Calculated properties

We ran r2SCAN meta-GGA on ScMg2Rh3 (space group P4/mmm) and found that its magnetic moment is 0.00 μ_B/atom.
When Sr3Pt2 (space group R-3) is calculated with r²SCAN+rVV10, the magnetic moment is 0.00 μ_B/atom.
When Zn2HfO4 (space group P4122) is calculated with r²SCAN0, the magnetic moment is 0.00 μ_B/atom.
When K2Hf2S5 (space group C2/m) is calculated with r²SCAN+rVV10, the magnetic moment is 0.00 μ_B/atom.